First-principles data

Task: estimate the GGA-PBEsol result for CsCl-type CdLu.
Answer: volume 24 Å³/atom

Task: estimate the r2SCAN+rVV10 result for a neutral Sc interstitial in Sc5CSe4 [I4/m] (30-atom cell).
Answer: density of states within about 0.4 eV of the Fermi level 0.459 states/eV per atom